We ran r2SCAN on NbNi3 on O-terminated diamond(111) and found that its interface energy E_int is -3.99 J m-2.
When a WC contact on InAlAs2(001) is calculated with r2SCAN, the interface energy E_int is 2.79 J m-2.
We ran r2SCAN on NiSi2 on Ga2AsP(110) and found that its interface energy E_int is 0.97 J m-2.
We ran r2SCAN on TiSi2 on CdZnTe2(110) and found that its interface energy E_int is 1.24 J m-2.
We ran r2SCAN on Gd3Si5 on ZnTe(001) and found that its interface energy E_int is -0.01 J m-2.
We ran r2SCAN on a Ta2AlC contact on AlGaN2(0001) and found that its interface energy E_int is -1.74 J m-2.
We ran r2SCAN on a RhSn2 contact on SiGe(001) and found that its interface energy E_int is 0.67 J m-2.
When PdAs2 on CdS(10-10) is calculated with r2SCAN, the interface energy E_int is 2.40 J m-2.
We ran r2SCAN on a TaGe2 contact on GaN(0001) and found that its interface energy E_int is 1.96 J m-2.
When Pd5In3 on AlGaAs2(001) is calculated with r2SCAN, the interface energy E_int is 0.80 J m-2.
We ran r2SCAN on an IrTe2 contact on Si(110) and found that its interface energy E_int is 0.21 J m-2.
We ran r2SCAN on a Ti2AlN contact on 4H-SiC(0001) and found that its interface energy E_int is -0.54 J m-2.
We ran r2SCAN on a HfNi2Ga contact on In2AsP(001) and found that its interface energy E_int is 0.40 J m-2.
When a MgIn contact on 6H-SiC(0001) is calculated with r2SCAN, the interface energy E_int is 1.40 J m-2.
When a Sr5Ge3 contact on SiGe(110) is calculated with r2SCAN, the interface energy E_int is 0.46 J m-2.
We ran r2SCAN on an Ag3Sb contact on AlGaN2(0001) and found that its interface energy E_int is 1.45 J m-2.